DFT results

With DFT-r2SCAN, we obtain for triclinic Nb2Te4O13 (P-1, No. 2) an average volume of niobium atoms by Bader partitioning of 9.1 Å3, an average volume of tellurium atoms by Bader partitioning of 17.2 Å3 and an average volume of oxygen atoms by Bader partitioning of 14.8 Å3.